First-principles data

A Hg-on-S antisite defect (HgS) in Mg₃HgS₄ (magnesium mercury sulfide) (Pmn2₁) was studied in DD-RSH-CAM (remark: further charges may be stable), where its transition level above valence band (+2/0) equals 2.64 eV, its transition level below conduction band (+2/0) equals 1.42 eV, its transition level above valence band (0/-2) equals 3.77 eV and its transition level below conduction band (0/-2) equals 0.29 eV. Within DD-RSH-CAM, substitutional Ti on the Al site (TiAl) in CaAl₂SiO₆ (Cc) (site 4a at 0.3 0.4 0.97) is found to have a transition level above valence band (+1/0) of 5.69 eV and a transition level below conduction band (+1/0) of 3.02 eV.